Crystal  System  Theory  Length of the new As-As bond in the product [Å]  Length of the new H-As bond in the product [Å]
GaAs(111)B-2×2 free of foreign adsorbates  reaction AsH3(g) → AsH2* + H* (dissociative adsorption) at two atoms of one trimer (bare As and bare As), slab model with a 1.66 nm² lateral cell  r2SCAN+rVV10  2.46  1.53